PtNi2CuRu4 (space group P4mm, no. 99)
functional: DFT-r2SCAN
density of states within about 0.2 eV of the Fermi level: 1.146 states/eV per atom
shear modulus (Hill average): 116.1 GPa
Young's modulus (Hill average): 304.8 GPa
elastic constant C11: 408.8 GPa
elastic constant C12: 208.7 GPa
elastic constant C13: 226.3 GPa

Cd2LaRh (space group Cmcm)
functional: DFT-PBEsol
density of states within about 0.2 eV of the Fermi level: 0.554 states/eV per atom

HfTiRuNi (space group P4mm, no. 99)
functional: PBEsol+SOC
density of states within about 0.2 eV of the Fermi level: 0.838 states/eV per atom

Ti5WRu4 (space group P4/mmm, no. 123), pressure: 8 GPa
functional: DFT (LDA)
density of states within about 0.2 eV of the Fermi level: 0.479 states/eV per atom

PdNi3Au3In3 (space group P3m1), -2.4% biaxial strain in the (0001) plane, other dimensions held
functional: AM05
density of states within about 0.2 eV of the Fermi level: 0.508 states/eV per atom

VPt3Zn2 (space group P4/mmm, no. 123), ε_biax = +1.6% in the (001) plane
functional: DFT-r2SCAN
density of states within about 0.2 eV of the Fermi level: 0.525 states/eV per atom
energy relative to the unstrained cell: 6.107 meV/atom
mean in-plane stress, positive in tension: 4.186 GPa

CrB-type YGe
functional: LDA (VWN)
density of states within about 0.2 eV of the Fermi level: 0.513 states/eV per atom
mean Fermi velocity: 4.628 10⁵ m/s

LuHgSn2 (space group P4/nmm), on the lattice of LuGaSn2
functional: DFT-HSE06
remark: doubtful
density of states within about 0.2 eV of the Fermi level: 0.389 states/eV per atom

AgNi2VS4 (space group P-42m), +2% biaxial strain in the (001) plane, other dimensions held
functional: DFT-PBEsol
remark: doubtful: the average over energy may be far from the value at the Fermi level itself, and can even change the other way
density of states within about 0.2 eV of the Fermi level: 0.794 states/eV per atom

La3CdO (space group Pm-3m), on the lattice of La3ZnO
functional: DFT-r2SCAN
density of states within about 0.2 eV of the Fermi level: 0.649 states/eV per atom

Ta2W3N5 (space group Amm2, no. 38), ε_biax = +2% in the (001) plane
functional: v2-sregTM
density of states within about 0.2 eV of the Fermi level: 0.432 states/eV per atom

IrAgCu2Al4 (space group P3m1), +1.6% uniaxial strain along [0001], other dimensions held
functional: DFT-r2SCAN
density of states within about 0.2 eV of the Fermi level: 0.222 states/eV per atom
energy relative to the unstrained cell: 3.047 meV/atom
uniaxial stress, positive in tension: 3.921 GPa

Fe4CoGa5 (space group P4/mmm, no. 123)
functional: BEEF-vdW
density of states within about 0.2 eV of the Fermi level: 0.980 states/eV per atom
spin polarisation near the Fermi level: -68.51 %
largest spin moment on one atom: 0.760 μB

NiAg2CuSn4 (space group C2/m, no. 12)
functional: HISS
density of states within about 0.2 eV of the Fermi level: 0.273 states/eV per atom

MgTi3Ir2NiIn2 (space group Amm2, no. 38)
functional: DFT-HSE06
density of states within about 0.2 eV of the Fermi level: 0.335 states/eV per atom

Hf2PtSi2 (space group C2/m, no. 12)
functional: DFT-r2SCAN
density of states within about 0.2 eV of the Fermi level: 0.412 states/eV per atom
shear modulus (Hill average): 74.75 GPa
Young's modulus (Hill average): 197.0 GPa
Poisson's ratio (Hill average): 0.318
longitudinal speed of sound in a polycrystal: 4.800 km/s
transverse speed of sound in a polycrystal: 2.480 km/s

Zr5Se4 (space group I4/m, no. 87), under uniaxial strain of +2% in the [110] direction, other dimensions fixed
functional: GAM
density of states within about 0.2 eV of the Fermi level: 0.656 states/eV per atom

Zr5Al2Ge3 (space group R-3m)
functional: DFT-HSE06
density of states within about 0.2 eV of the Fermi level: 0.347 states/eV per atom

WTe2F (space group R-3m, no. 166)
functional: MS-B86bl
density of states within about 0.2 eV of the Fermi level: 0.513 states/eV per atom
mean Fermi velocity: 4.379 10⁵ m/s

Hf3Zr3CoSb2 (space group P-62m)
functional: DFT (LDA)
density of states within about 0.2 eV of the Fermi level: 0.809 states/eV per atom

Ti2Fe2In (space group P4/mbm)
functional: TM
density of states within about 0.2 eV of the Fermi level: 0.733 states/eV per atom
spin polarisation near the Fermi level: -7.67 %
largest spin moment on one atom: 1.690 μB

InGeP (space group R3m, no. 160), in the unit cell of NaGeP
functional: DFT-HSE06
density of states within about 0.2 eV of the Fermi level: 0.279 states/eV per atom
mean Fermi velocity: 9.375 10⁵ m/s

A15 V3Si, under uniaxial strain of +0.75% in the [111] direction
functional: optB86b-vdW
density of states within about 0.2 eV of the Fermi level: 1.551 states/eV per atom

Ta2Nb2Ir5 (space group Immm)
functional: SCAN+rVV10
density of states within about 0.2 eV of the Fermi level: 0.495 states/eV per atom